r2SCAN run on MnO₂, film, in (001) orientation,, t ≈ 10 Å, outermost O atoms replaced with Se finished: density of states within about 0.2 eV of the Fermi energy = 0.212 states/eV per atom, spin polarisation in the vicinity of the Fermi level = 89.22 %, maximum atom-resolved spin moment = 3.222 μB
HSE06 run on AlZn₃Zr₄ (P4/mmm), neutral interstitial B (Bᵢ), 32 atoms per supercell finished: density of states within about 0.4 eV of the Fermi energy = 0.474 states/eV per atom
r2SCAN+D3(BJ) run on ZrCl2Br2 (P2/c) finished: Voigt–Reuss–Hill shear modulus = 5.78 GPa, VRH-averaged elastic modulus E = 14.93 GPa, isotropic Poisson ratio (VRH) = 0.292
vdW-DF3-opt1 run on TaYGe(100) slab (P4/nmm), film 8.0 angstroms in thickness finished: E_vac − EF = 3.89 eV
LDA run on AlCo₇ (Fm3̄m), neutral antisite Al on the Co sublattice (AlCo) (next to 12 Co), 32 atoms per supercell (remark: doubtful) finished: M_tot per cell = 34.98 μB
PBEsol run on Sn₈Si₇C (Cm), neutral antisite C on the Si sublattice (CSi) (site 2 of 7), 48 atoms per supercell finished: average outward relaxation of the first-neighbor shell around the defect = -0.306 angstrom, maximum host-atom displacement = 0.331 angstrom
OFR2 run on In₄AgAu (P4/mmm) finished: density of states within about 0.2 eV of the Fermi energy = 0.359 states/eV per atom
MACE-MPA-0 (machine-learned potential) run on Cd₁₂GdLa₃ (P6̄m2) finished: maximum zone-centre phonon frequency ω_max of the modelled cell = 125.9 1/cm, formation energy referenced to the P63/mmc phases of GdCd₃ and LaCd₃ = 3.793 meV atom⁻¹
PET-OMAD-S (machine-learned potential) run on MoNb₂Ti (Fm3̄m) (remark: without LO-TO splitting) finished: highest phonon wavenumber at q = 0 (without LO–TO splitting) = 252 1/cm
r2SCAN+rVV10 run on ZnCaO₂ (Pmmn) (remark: doubtful) finished: harmonic mean of the directional hole effective masses = 0.877 m_0
rVV10 run on Hf2PSe2 (R-3m), Zr substituting for Hf, 1 in 14 finished: substitution energy E_sub = -0.23 eV
SOGGA run on Nb₄B₂SnAs(112̄0) slab (P6̄m2), film 8.3 angstroms in thickness (remark: doubtful: it includes the strain energy of another functional's geometry) finished: γ_surf = 2.84 J/m^2